DFT results

At the r2SCAN level, Pt replacing Sn in Sn$_6$SiO$_8$ in No. 119 (on 1 of 12 sublattice sites) shows a c-axis lattice parameter of 9.592 Å, a ⟨d⟩ from the doped site to its 2 NNs of 2.056 Å and a relative change in volume per atom of -5.395 %. At the SCAN+rVV10 level, BaAg$_3$Sb$_2$ in No. 12 (remark: doubtful: it includes the strain energy of another functional's geometry) shows an E$_{form}$ of -0.4 eV atom⁻¹. According to HSE06+D3, an ultrathin sheet of Sn$_3$ZnO$_4$ in No. 38 (2L) (remark: doubtful) has an E$_{vac}$ − E$_{CBM}$ of 2.5 eV. According to r2SCAN, La$_3$Ni$_4$Ga$_2$ in No. 12 has an E$_{form}$ of -0.5 eV atom⁻¹. At the HSE06 level, a neutral Zr-on-Al antisite in Zr3Au2Al in I41/amd (48-atom cell) shows a computed energy of the lowest unoccupied state relative to the highest occupied state of 0.000 eV. At the HISS level, TiRhPdCu in No. 47 shows a density of states N(E) averaged over approximately E$_F$ ± 0.4 eV of 0.247 states/eV per atom. According to EV93, the LiRaFeF$_6$ (11-20) surface in No. 149 (film 8.0 angstroms in thickness) has a largest single-site spin moment (m$_{max}$) of 4.193 μ_B. According to vdW-DF2, the TaRh$_2$ (0 0 1) surface in No. 63 (film 9.7 angstroms in thickness) has an E$_{vac}$ − E$_F$ of 5.0 eV.